Computed values

| formula | symmetry | case | method | remark | result |
|---|---|---|---|---|---|
| (O₂)_i in a-InZnO (In:Zn = 2:1) | - | void-adjacent site where it sits as triplet O₂ in charge state 0, neither O bonded to a metal | r²SCAN | a learned potential made the glass; not checked against measurements, and a related check on crystals missed; one site in one model | acceptor level (0/1-) below E_c 0.46 eV |
| gaseous SiH3(NsBu2) | - | name: (di-sec-butylamino)silane (DSBAS) | ωB97X-D3(BJ) | - | ZPE correction 7.611 eV |
| bare Pnma-NiSi(010) (shortest cell edge along b) | - | surface Si atom (bonded to 4 Ni and Si, and to I of the adsorbate; 0.1 Å above the adsorbate-free surface's top heavy atom) beside reacted SiH2I2 (split into SiH2 (on Ni and Si), I (on Ni) and I (on Si)), adsorbate coverage of 0.89 per nm² | r2SCAN ΔSCF on r2SCAN+rVV10 geometries | its lab check passed, but had no case like this; the thin slab distorts; the surface is metastable, as it has a lower form; other products may be lower | E_B(Si 2p3/2) (E_F = 0, calibrated to one experimental line) 99.67 eV; XPS chemical shift of Si 2p3/2 from the substrate component 0.10 eV; initial-state contribution to the substrate-referenced silicon 2p3/2 binding-energy shift 0.12 eV; screening component of the substrate-referenced silicon 2p3/2 binding-energy shift -0.02 eV |
| Ti | P6₃/mmc | vacancy-mediated molybdenum diffusion, on the Ti sublattice, in a pair with one Ti vacancy | r²SCAN | - | magnetic moment of the molybdenum atom in the minimum-energy configuration 0.0 μ_B; ground-state relaxation volume -9.4 Å3; nearest molybdenum-titanium separation in the lowest-energy state 2.72 angstrom |
| ZnTe | F-43m | 90° Shockley partial, Burgers vector 1/6⟨112⟩, line along ⟨110⟩, glide plane (111), core structure: glide set, unreconstructed, dipole array with cores 20 Å apart | r²SCAN | not checked against measurements | θ_min at the Zn core 89 °; largest bond angle in the Zn core 121 °; minimum relative change in atomic Voronoi volume at the Zn core, relative to bulk -4.2 %; maximum change in atomic Voronoi volume relative to bulk at the Zn core 13.2 % |
| bare SnO₂ rutile (110) surface | - | surface Sn atom (bonded to 5 O; 1.6 Å below the surface's top heavy atom; one of 6 alike) | PBEsol ΔSCF on r2SCAN+rVV10 geometries | its lab check passed, but had no case like this; its calibration, in a metal, may not carry over; less sure, as electrons probably drifted into a level that the hole pulls down | Sn 3d5/2 ionization potential (IP, relative to vacuum, aligned to one experimental line) 493.40 eV |
| c-Si | - | interstitial hydrogen adjacent to a substitutional gold impurity, charge +1, spin 1/2, about C1 symmetry, nucleus: Si with 4 Si at 2.34 to 2.36 Å, 6.05 Å from the atom with the most spin | HSE06 | - | local spin population from Voronoi analysis 0.037 electrons; spin-up minus spin-down s occupation in the atom's PAW sphere 0.002 electrons; p-projected spin magnetization within the atom's PAW sphere 0.014 electrons; atomic d spin population ρ_d (PAW sphere) 0.002 electrons |
| Ba3Ge2N2 | P21/m | r2SCAN structure, axes b < a < c | HSE06 + Boltzmann transport with a constant mean free path | the same calculation in r2SCAN missed its lab check; without dispersion, so weakly bound layers or chains may lie too far apart; so anisotropic that a polycrystal's value can lie far from the mean; numerically unsure, as it hardly conducts in one direction | apparent carrier density 1/(e·abs(⟨R_H⟩)) at 295 K 1.43 ×10²² cm⁻³ |
| the reaction SiCl3CH3* → SiCl2CH3* + Cl* on Si-terminated Mo3Si(110) | - | - | harmonic transition-state theory on RPBE//rev-vdW-DF2 | the reactant is unbound in this method, so this means little | log10 k_fwd (s⁻¹) at 200 °C 4.4; log10 k_fwd (s⁻¹) at 300 °C 5.7; log10 k_fwd (s⁻¹) at 400 °C 6.6 |
| amorphous oxide of In and Ga in the atomic ratio 3:1 | - | O atom (bonded to 4 In; 3.61 Å from the defect) at interstitial H (charge -1; as H on metal; nearest metals In at 1.8 Å, In at 2.0 Å, Ga at 3.3 Å, Ga at 3.4 Å and Ga at 3.5 Å) | r²SCAN | not checked against measurements; a learned potential made the glass; usually not the lowest form at this charge; includes a lasting rearrangement of the glass; without the cell's charged background, about 0.2 eV higher per unit of positive charge; with the core hole its sign may differ | initial-state O 1s core-level shift (CLS) from the mean O binding energy in the defect-free film -0.32 eV; initial-state O 1s core-level binding energy shift relative to the same atom in the defect-free structure -0.13 eV |
| the reaction MoO2I* → MoOI* + O* on Si-terminated tetragonal MoSi2(112) | - | - | optB88-vdW//rev-vdW-DF2 | the same calculation in rev-vdW-DF2 missed its lab check; the surface itself rearranges; only an estimate, as no saddle converged | forward barrier E_a,fwd, referenced to the adsorbed reactant 0.63 eV |
| Mo(s) formation from Mo(CH₂CHCH₂)₄(g) and 6 N₂H₄(g) with 12 HCN(g) and 16 H₂(g) as by-products | - | - | ωB97M(2) with measured sublimation enthalpies | the same calculation in ωB97M-V missed its lab check | enthalpy of reaction at 298 K 7.93 eV |